WGeSi (space group I4mm) was studied in DFT (r2SCAN), where its mass per unit volume equals 11.07 g/cc, its energy above the convex hull of competing phases equals 94 meV per atom, its cohesive energy per atom equals 5.57 eV per atom and its density of states at the Fermi level equals 0.08 per eV per atom.

Li<sub>3</sub>Zn<sub>4</sub>SbS<sub>8</sub> (space group P-4) was studied in DFT (r2SCAN), where its mass per unit volume equals 3.34 g/cc, its energy above the convex hull of competing phases equals 49 meV per atom and its cohesive energy per atom equals 3.24 eV per atom.

CeNb<sub>2</sub>C<sub>3</sub> (space group P-3m1) was studied in DFT-PBEsol, where its mass per unit volume equals 8.02 g/cc, its energy above the convex hull of competing phases equals 32 meV per atom and its density of states at the Fermi level equals 0.49 per eV per atom.

Mo9O26 (space group P2/c) was studied in r²SCAN+U, where its mass per unit volume equals 4.24 g/cc and its energy above the convex hull of competing phases equals -1 meV per atom.

Ni<sub>2</sub>CuZn<sub>2</sub>Pb (space group P4/nmm) was studied in DFT (r2SCAN), where its mass per unit volume equals 9.45 g/cc, its cohesive energy per atom equals 3.17 eV per atom and its density of states at the Fermi level equals 0.452 per eV per atom.

V<sub>3</sub>W<sub>13</sub>SnSb (space group I4mm) was studied in DFT (r2SCAN), where its mass per unit volume equals 15.62 g/cc, its energy above the convex hull of competing phases equals 127 meV per atom, its cohesive energy per atom equals 6.81 eV per atom and its density of states at the Fermi level equals 0.47 per eV per atom.

Within DFT (r2SCAN), Ru<sub>9</sub>Rh<sub>6</sub>PdAu<sub>8</sub> (space group C2/m) is found to have a mass per unit volume of 14.87 g/cc, an energy above the convex hull of competing phases of 60 meV per atom, a cohesive energy per atom of 4.99 eV per atom and a density of states at the Fermi level of 0.81 per eV per atom.

Within DFT (r2SCAN), TbRu2P (space group Pnma) is found to have a mass per unit volume of 10.16 g/cc, an energy above the convex hull of competing phases of 191 meV per atom and a density of states at the Fermi level of 0.85 per eV per atom.